Simulation summary

When LaCoB [P4/nmm] is calculated with r2SCAN+rVV10, the largest atomic moment is 0.08 μB, the magnetisation is 0.09 T, the size of the spin polarisation at Fermi level is 3 % and the lead of parallel spins over the best other order is 19 meV per magnetic atom.